Simulation summary

With r2SCAN+rVV10, we obtain for GeH<sub>4</sub> adsorbed on Cl-terminated Si(111), with one Cl on each top Si atom (coverage 0.87 per nm², intact) a min. nonbonded d(Ge···Cl), Ge in adsorbate, Cl in surface of 3.94 Å and a largest change in Ge-H bond length on adsorption of 0.002 Å.